monoclinic hafnium(IV) oxide, $\mathrm{Mg_{Hf}}$–$\mathrm{Nb_{Hf}}$ center | r2SCAN meta-GGA (remark: the host may rearrange around Mg_Hf–Nb_Hf(+1)) | binding energy (energy released on pairing) for ($\mathrm{Mg_{Hf}}$–$\mathrm{Nb_{Hf}}$)$^{+}$ formed from $\mathrm{Mg_{Hf}}^{0}$ + $\mathrm{Nb_{Hf}}^{+}$ 0.23 eV
monoclinic zirconium(IV) oxide, $\mathrm{La_{Zr}}$–$\mathrm{V_{O}}$ center | HSE06 hybrid DFT | binding energy (energy released on pairing) for Fermi energy at mid-gap 1.05 eV | binding energy (energy released on pairing) for Fermi energy at the conduction band edge 0.13 eV | binding energy (energy released on pairing) for neutral pair from neutral constituents 4.06 eV
cubic calcium difluoride (#225), $\mathrm{V_{Ca}}$–$\mathrm{V_{Ca}}$ center | HSE06 hybrid DFT (remark: the host may rearrange around v_Ca–v_Ca(-2)) | binding energy (energy released on pairing) for ($\mathrm{V_{Ca}}$–$\mathrm{V_{Ca}}$)$^{2-}$ formed from $\mathrm{V_{Ca}}^{-}$ + $\mathrm{V_{Ca}}^{-}$ 1.28 eV
monoclinic hafnium zirconate (#7), $\mathrm{Ga_{Hf}}$–$\mathrm{La_{Hf}}$ center, an ordered alloy | HSE06 hybrid DFT (remark: the host may rearrange around Ga_Hf–La_Hf(0)) | binding energy (energy released on pairing) for neutral pair from neutral constituents 1.67 eV
alpha-quartz silicon(IV) oxide (#154), $\mathrm{C_{Si}}$–$\mathrm{Mg_{Si}}$ center | HSE06 hybrid DFT (remark: C_Si–Mg_Si can rearrange into a lower defect; the host may rearrange around Mg_Si(0)) | binding energy (energy released on pairing) for ($\mathrm{C_{Si}}$–$\mathrm{Mg_{Si}}$)$^{0}$ formed from $\mathrm{C_{Si}}^{0}$ + $\mathrm{Mg_{Si}}^{0}$ 1.53 eV
alpha-aluminum(III) oxide, $\mathrm{C_{O}}$–$\mathrm{Ga_{Al}}$ center | HSE06 hybrid DFT | binding energy (energy released on pairing) for neutral pair from neutral constituents 0.30 eV
monoclinic indium gallium zinc oxide (#10), $\mathrm{V_{In}}$–$\mathrm{H_{i}}$ center, an ordered alloy | r2SCAN meta-GGA (remark: the host may rearrange around v_In–H_i(+1); the host may rearrange around v_In(0)) | binding energy (energy released on pairing) for ($\mathrm{V_{In}}$–$\mathrm{H_{i}}$)$^{+}$ formed from $\mathrm{V_{In}}^{0}$ + $\mathrm{H_{i}}^{+}$ 1.61 eV
diamond-cubic germanium (#227), $\mathrm{Bi_{Ge}}$–$\mathrm{S_{Ge}}$ center | HSE06 hybrid DFT | binding energy (energy released on pairing) for Fermi energy at the valence band edge 0.49 eV | binding energy (energy released on pairing) for Fermi energy at mid-gap 1.16 eV | binding energy (energy released on pairing) for Fermi energy at the conduction band edge 1.35 eV